Simulation summary

* hexagonal Hf₂Co₁₂Si₇ (space group P6̄): r2SCAN + SOC magnetocrystalline anisotropy coefficient -0.23 MJ/m³, MCA energy -0.059 meV per magnetic atom
* tetragonal Hf₃VPd₁₂ (space group P4/mmm): r2SCAN + SOC magnetocrystalline anisotropy coefficient -0.044 MJ/m³, MCA energy -0.068 meV per magnetic atom
* tetragonal CoPd₂Pt₉ (space group P4/mmm): r2SCAN + SOC magnetocrystalline anisotropy coefficient -0.31 MJ/m³, MCA energy -0.35 meV per magnetic atom
* orthorhombic VPd₁₁ (space group Cmmm): r2SCAN + SOC magnetocrystalline anisotropy coefficient 0.34 MJ/m³, MCA energy 0.38 meV per magnetic atom
* Ni9Al2Sn (space group P4/mmm): r2SCAN + SOC magnetocrystalline anisotropy coefficient -0.13 MJ/m³, MCA energy -0.014 meV per magnetic atom
* Co3Se8 (space group R-3): r2SCAN + SOC magnetocrystalline anisotropy coefficient -0.097 MJ/m³, MCA energy -0.040 meV per magnetic atom
* rhombohedral Sc₂Fe₃Co (space group R3̄m): r2SCAN + SOC magnetocrystalline anisotropy coefficient 0.044 MJ/m³, MCA energy 0.0059 meV per magnetic atom
* orthorhombic iron mononitride (FeN) (space group Pmmn): r2SCAN + SOC magnetocrystalline anisotropy coefficient 0.28 MJ/m³, MCA energy 0.041 meV per magnetic atom